{"compound": "CuZn3Ga", "space_group": "Cmcm", "system": "(110) surface, 8.1 Å film", "method": "r²SCAN", "surface formation energy [J/m²]": 1.04}
{"compound": "tetragonal CaAu2Si2", "space_group": "I4/mmm, no. 139", "system": "(100)-oriented surface, t_film = 8.6 Å", "method": "HSE12+SOC", "D(E) averaged from about 0.2 eV below to about 0.2 eV above E_F [states/eV per atom]": 0.250}
{"compound": "monoclinic In2GaAl2BAs6", "space_group": "Cm, no. 8", "method": "r²SCAN", "cell volume per atom [Å³/atom]": 22.8}
{"compound": "Cd4HgSTe4", "space_group": "R3m", "system": "(11-20) surface, 6.8 Å film", "method": "LDA", "remark": "doubtful: it includes the strain energy of another functional's geometry", "surface formation energy [J/m²]": 0.33}